First-principles data

With HISS, we obtain for Co_i in monoclinic hafnium oxide (net spin moment: 1 μB for charge +2, 2 μB for charge +1) (remark: a lower electronic state was found; the host also self-traps holes; such values missed their lab check) an emission width at 0 K (hole capture at charge +1) of 0.63 eV.